Computed values

1. Fr2NpO3 (Cmc21): r2SCAN+rVV10 n-type DOS effective mass 12 m₀, effective conduction band density of states (300 K) 1e+21 cm^-3, separation between the lowest conduction band and the next one of the same spin 0.00 eV, mh 6.4 m₀, hole DOS mass mdh 9.2 m₀, VB effective density of states at 300 K 7e+20 cm^-3
2. C12H12Br2CdN2 (C2/c): r2SCAN+rVV10 n-type DOS effective mass 9.2 m₀, effective conduction band density of states (300 K) 7e+20 cm^-3, energy separation to the next conduction band 0.03 eV, mh 10 m₀, hole DOS mass mdh 13 m₀, VB effective density of states at 300 K 1.2e+21 cm^-3
3. Cd3Se3O10 (P2_1): DFT-r2SCAN n-type DOS effective mass 1.2 m₀, effective conduction band density of states (300 K) 3.5e+19 cm^-3, energy separation to the next conduction band 0.17 eV, mh 7.3 m₀, hole DOS mass mdh 7.0 m₀, VB effective density of states at 300 K 4.6e+20 cm^-3
4. VCr2MnO6 (P1): r2SCAN+U n-type DOS effective mass 2.9 m₀, effective conduction band density of states (300 K) 1.2e+20 cm^-3, separation between the lowest conduction band and the next one of the same spin 0.28 eV, E_CBM(opposite spin) − E_CBM 0.86 eV, mh 2.9 m₀, hole DOS mass mdh 3.3 m₀
5. Na2SrVO9P2 (Pnma): r2SCAN+U n-type DOS effective mass 14 m₀, effective conduction band density of states (300 K) 1.3e+21 cm^-3, separation between the lowest conduction band and the next one of the same spin 0.00 eV, E_CBM(opposite spin) − E_CBM 0.77 eV, mh 19 m₀, hole DOS mass mdh 9.9 m₀
6. K2ZrP2O8 (P-3): DFT-r2SCAN n-type DOS effective mass 16 m₀, effective conduction band density of states (300 K) 1.5e+21 cm^-3, energy separation to the next conduction band 0.01 eV, mh 11 m₀, hole DOS mass mdh 20 m₀, VB effective density of states at 300 K 2.3e+21 cm^-3
7. C17H16INO2 (P2_1): r2SCAN+rVV10 n-type DOS effective mass 6.5 m₀, effective conduction band density of states (300 K) 4.2e+20 cm^-3, energy separation to the next conduction band 0.00 eV, mh 12 m₀, hole DOS mass mdh 8.1 m₀, VB effective density of states at 300 K 5.8e+20 cm^-3
8. Rb3YU2Se6 (C2/m): r2SCAN+rVV10 n-type DOS effective mass 1.2 m₀, effective conduction band density of states (300 K) 3.3e+19 cm^-3, separation between the lowest conduction band and the next one of the same spin 0.00 eV, mh 26 m₀, hole DOS mass mdh 13 m₀, VB effective density of states at 300 K 1.2e+21 cm^-3
9. Na3Tl3HgCl8 (R-3m): r2SCAN+rVV10 n-type DOS effective mass 1.1 m₀, effective conduction band density of states (300 K) 3e+19 cm^-3, energy separation to the next conduction band 0.46 eV, mh 1.1 m₀, hole DOS mass mdh 1.7 m₀, VB effective density of states at 300 K 5.6e+19 cm^-3
10. C7H8CuN4S2 (P-1): r2SCAN+rVV10 n-type DOS effective mass 10 m₀, effective conduction band density of states (300 K) 8e+20 cm^-3, separation between the lowest conduction band and the next one of the same spin 0.01 eV, mh 37 m₀, hole DOS mass mdh 13 m₀, VB effective density of states at 300 K 1.2e+21 cm^-3
11. Tc2KRb3O8 (P-3m1): DFT-r2SCAN n-type DOS effective mass 2.4 m₀, effective conduction band density of states (300 K) 9.4e+19 cm^-3, separation between the lowest conduction band and the next one of the same spin 0.01 eV, E_CBM(opposite spin) − E_CBM 0.41 eV, mh 6.5 m₀, hole DOS mass mdh 4.9 m₀
12. FeCoBi2O6 (P4mm): r2SCAN+U n-type DOS effective mass 1.7 m₀, effective conduction band density of states (300 K) 5.5e+19 cm^-3, separation between the lowest conduction band and the next one of the same spin 0.05 eV, mh 1.5 m₀, hole DOS mass mdh 3.8 m₀, VB effective density of states at 300 K 1.8e+20 cm^-3
13. NaCdSbS3 (C2/c): DFT-r2SCAN n-type DOS effective mass 0.50 m₀, effective conduction band density of states (300 K) 8.9e+18 cm^-3, energy separation to the next conduction band 0.40 eV, mh 1.5 m₀, hole DOS mass mdh 1.9 m₀, VB effective density of states at 300 K 6.8e+19 cm^-3
14. C18H18N4O8S2Zn (P-1): r2SCAN+rVV10 n-type DOS effective mass 15 m₀, effective conduction band density of states (300 K) 1.4e+21 cm^-3, energy separation to the next conduction band 0.06 eV, mh 5.8 m₀, hole DOS mass mdh 6.3 m₀, VB effective density of states at 300 K 3.9e+20 cm^-3
15. Ag2Sr2SeSF2 (P4mm): DFT-r2SCAN n-type DOS effective mass 0.35 m₀, effective conduction band density of states (300 K) 5.2e+18 cm^-3, energy separation to the next conduction band 2.15 eV, mh 1.1 m₀, hole DOS mass mdh 3.8 m₀, VB effective density of states at 300 K 1.8e+20 cm^-3
16. NiMgRbCl6 (C2): r2SCAN+U+rVV10 n-type DOS effective mass 11 m₀, effective conduction band density of states (300 K) 9.8e+20 cm^-3, separation between the lowest conduction band and the next one of the same spin 1.78 eV, mh 17 m₀, hole DOS mass mdh 14 m₀, VB effective density of states at 300 K 1.3e+21 cm^-3
17. AuCl2 (P-1): r2SCAN+rVV10 n-type DOS effective mass 2.2 m₀, effective conduction band density of states (300 K) 8.2e+19 cm^-3, energy separation to the next conduction band 0.03 eV, mh 2.2 m₀, hole DOS mass mdh 4.1 m₀, VB effective density of states at 300 K 2.1e+20 cm^-3
18. OsRbCs2O4 (C2): DFT-r2SCAN n-type DOS effective mass 1.4 m₀, effective conduction band density of states (300 K) 4.1e+19 cm^-3, separation between the lowest conduction band and the next one of the same spin 0.12 eV, E_CBM(opposite spin) − E_CBM 0.25 eV, mh 20 m₀, hole DOS mass mdh 9.0 m₀
19. Bi3CmS6 (P21/m): r2SCAN+rVV10 n-type DOS effective mass 0.78 m₀, effective conduction band density of states (300 K) 1.7e+19 cm^-3, separation between the lowest conduction band and the next one of the same spin 0.39 eV, mh 1.2 m₀, hole DOS mass mdh 1.5 m₀, VB effective density of states at 300 K 4.6e+19 cm^-3
20. AmPuBa2O6 (Fm-3m): DFT-r2SCAN n-type DOS effective mass 12 m₀, effective conduction band density of states (300 K) 1e+21 cm^-3, separation between the lowest conduction band and the next one of the same spin 0.00 eV, hole DOS mass mdh 36 m₀, VB effective density of states at 300 K 5.4e+21 cm^-3, spacing between the uppermost valence band and the next one of like spin 0.24 eV
21. Na4SiSe4 (Pnma): r2SCAN+rVV10 n-type DOS effective mass 0.28 m₀, effective conduction band density of states (300 K) 3.8e+18 cm^-3, energy separation to the next conduction band 0.50 eV, mh 2.2 m₀, hole DOS mass mdh 2.4 m₀, VB effective density of states at 300 K 9.1e+19 cm^-3
22. RbBrCl3 (P1): r2SCAN+rVV10 n-type DOS effective mass 6.8 m₀, effective conduction band density of states (300 K) 4.4e+20 cm^-3, energy separation to the next conduction band 0.11 eV, mh 3.5 m₀, hole DOS mass mdh 7.2 m₀, VB effective density of states at 300 K 4.8e+20 cm^-3
23. RaHI (P4/nmm): r2SCAN+rVV10 n-type DOS effective mass 0.48 m₀, effective conduction band density of states (300 K) 8.3e+18 cm^-3, energy separation to the next conduction band 0.91 eV, mh 0.86 m₀, hole DOS mass mdh 0.89 m₀, VB effective density of states at 300 K 2.1e+19 cm^-3
24. CuCs2BrCl6 (I4/mmm): r2SCAN+rVV10 n-type DOS effective mass 1.7 m₀, effective conduction band density of states (300 K) 5.5e+19 cm^-3, energy separation to the next conduction band 1.72 eV, mh 1.0 m₀, hole DOS mass mdh 6.9 m₀, VB effective density of states at 300 K 4.5e+20 cm^-3
25. CaSr3S4 (Cmmm): r2SCAN+rVV10 n-type DOS effective mass 0.85 m₀, effective conduction band density of states (300 K) 2e+19 cm^-3, energy separation to the next conduction band 0.02 eV, mh 0.91 m₀, hole DOS mass mdh 1.9 m₀, VB effective density of states at 300 K 6.5e+19 cm^-3
26. AuRbC2 (P4/mmm): DFT-r2SCAN n-type DOS effective mass 1.7 m₀, effective conduction band density of states (300 K) 5.7e+19 cm^-3, energy separation to the next conduction band 0.00 eV, mh 0.77 m₀, hole DOS mass mdh 2.7 m₀, VB effective density of states at 300 K 1.1e+20 cm^-3
27. SrBePF (P4/nmm): DFT-r2SCAN n-type DOS effective mass 0.78 m₀, effective conduction band density of states (300 K) 1.7e+19 cm^-3, energy separation to the next conduction band 0.17 eV, mh 0.53 m₀, hole DOS mass mdh 3.2 m₀, VB effective density of states at 300 K 1.5e+20 cm^-3
28. Pu2CdBa3O9 (P-3m1): DFT-r2SCAN n-type DOS effective mass 23 m₀, effective conduction band density of states (300 K) 2.7e+21 cm^-3, separation between the lowest conduction band and the next one of the same spin 0.34 eV, mh 15 m₀, hole DOS mass mdh 16 m₀, VB effective density of states at 300 K 1.6e+21 cm^-3
29. CdRb2P2S6 (P2_1/c): r2SCAN+rVV10 n-type DOS effective mass 1.4 m₀, effective conduction band density of states (300 K) 4.1e+19 cm^-3, energy separation to the next conduction band 0.02 eV, mh 2.4 m₀, hole DOS mass mdh 4.0 m₀, VB effective density of states at 300 K 2e+20 cm^-3
30. ThCuLiSe3 (Cmcm): DFT-r2SCAN n-type DOS effective mass 1.4 m₀, effective conduction band density of states (300 K) 4.1e+19 cm^-3, energy separation to the next conduction band 0.00 eV, mh 1.2 m₀, hole DOS mass mdh 2.6 m₀, VB effective density of states at 300 K 1.1e+20 cm^-3
31. BiMn3B4O12 (C2): r2SCAN+U n-type DOS effective mass 4.0 m₀, effective conduction band density of states (300 K) 2e+20 cm^-3, separation between the lowest conduction band and the next one of the same spin 0.22 eV, E_CBM(opposite spin) − E_CBM 0.01 eV, mh 3.5 m₀, hole DOS mass mdh 4.5 m₀
32. CsCuTe (C2/m): r2SCAN+rVV10 n-type DOS effective mass 0.59 m₀, effective conduction band density of states (300 K) 1.1e+19 cm^-3, energy separation to the next conduction band 0.01 eV, mh 0.49 m₀, hole DOS mass mdh 2.2 m₀, VB effective density of states at 300 K 7.9e+19 cm^-3